Computed values

InGaZnO4 in a low-density amorphous state at 4.75 g/cm³, O atom (bonded to 2 In and 1 Ga; 3.17 Å from the defect) at an O vacancy holding one H (charge +1; as H on metal; the missing O was bonded to 1 In, 2 Ga and 1 Zn; nearest metals Ga at 1.9 Å, Ga at 2.2 Å, In at 2.3 Å, Zn at 2.5 Å and Ga at 3.0 Å) by r2SCAN meta-GGA (remark: not checked against measurements; a learned potential made the glass; without the cell's charged background, about 0.2 eV higher per unit of positive charge; with the core hole its sign may differ) -> initial-state oxygen 1s core-electron binding energy minus its mean value in the film without defects 0.32 eV, O 1s BE shift (initial state only, same atom, defective minus pristine) 0.17 eV